DFT results

| Crystal | Space group | Case | Functional | Remark | Result |
|---|---|---|---|---|---|
| BH2Br + SiH4 → BH3 + SiH3Br (gas-phase ligand exchange) | - | - | ωB97M-V//ωB97X-D3(BJ) | not checked against measurements | enthalpic barrier at 298 K from infinitely separated reactants along the singlet reaction path 46.8 kJ/mol |
| orthorhombic MoN (molybdenum mononitride) | Pnma, orthorhombic | Li in an interstitial position (Li(i)) | RPBE on r²SCAN geometries | not checked against measurements; the perfect host can distort, which makes this less sure | Li defect formation energy (reference: elemental bulk Li) 2.61 eV |
| α-cristobalite SiO2(101) slab terminated by 4.9 single Si–OH groups per nm² of surface | - | etch step (*O)2GeF2 + HF(g) + H2O(g) → (*O)GeF3 + *OH + H2O(g) (HF breaking the Ge-O back bond, with H2O as the proton's relay; once the site has reacted with 1 HF; Ge in place of the reacting Si atom), 1.63 nm² cell | r²SCAN+rVV10 | - | E_HOMO (slab, before reaction, vs. vacuum) -8.33 eV; E_LUMO (slab, before reaction, vs. vacuum) -2.11 eV; position of the slab's highest occupied electronic level after the step and loss of any gaseous product (vacuum level set to zero) -8.13 eV; lowest unoccupied orbital energy ε_LUMO of the slab relative to E_vac (post-step, any volatile product removed) -2.67 eV |
| tetragonal ZrSiO4 (zirconium orthosilicate) | I4_1/amd, tetragonal | Na-for-Si substitution (Na(Si)) | HSE | this charge state isn't settled | d_min(Na–O), q = 0 1.97 Å; off-centre displacement of the Na atom at charge 0 1.45 Å; d_min(Na–O), q = -3 1.96 Å; off-centre displacement of the Na atom at charge -3 0.01 Å |
| amorphous InGaZnO4 with 6.9 OH per nm² | - | those unreacted O-H bonds that were held in place (1 per cell) around the step O-H* + AlMe3 → O-AlMe2* + CH4, 1.2 nm² cell | finite-field PBEsol | not checked against measurements; one small patch, and a learned potential made the glass; the product may have lower forms; each bond is taken as a local mode | ΣI_IR of their stretches (after the step, E ∥ surface normal) 16 km/mol |
| an adlayer of atomic P on Al-terminated NiAl(100) | - | 1.0 nm² cell | rev-vdW-DF2 | - | Φ at 1.0 adsorbates per nm² 4.35 eV; average Bader charge per adsorbate at a coverage of 1.0 nm⁻² -1.81 e; Φ at 4.0 adsorbates per nm² 4.77 eV; average Bader charge per adsorbate at a coverage of 4.0 nm⁻² -1.77 e; Φ at 6.0 adsorbates per nm² 5.07 eV; average Bader charge per adsorbate at a coverage of 6.0 nm⁻² -1.75 e |
| amorphous In-Zn-O with In:Zn = 1:5 | - | O atom (bonded to 3 In and 1 Zn; 3.24 Å from the defect) at interstitial H (charge +1; as a hydroxyl; nearest metals Zn at 2.4 Å, Zn at 2.4 Å, Zn at 2.6 Å, Zn at 2.6 Å and In at 2.7 Å) | HSE06 on r²SCAN geometries | such values missed their lab check; a learned potential made the glass | ¹⁷O QCC (C_Q) 1.51 MHz |
| clean Ir(111) surface after uptake of 3.9 O atoms/nm² | - | removal of one surface atom as IrO2(g), 0.76 nm² cell | RPBE//r²SCAN+rVV10 | not checked against measurements; an upper bound | minimum removal energy over the sites sampled, any ligands coming from the surface 5.08 eV |